DFT results

r2SCAN+rVV10 predicts that TiSi$_2$(C54)(001), rearranged from the bare surface, at 23.0 adsorbed O per nm² (1.57 nm² cell) (remark: a rebuilt layer, which a real surface needn't reach; from a provisional projection) has a mean O-Si ICOHP (added O bonded to 2 Si) of -8.96 eV and a mean O-Si bond order ICOBI (added O bonded to 2 Si) of 0.75.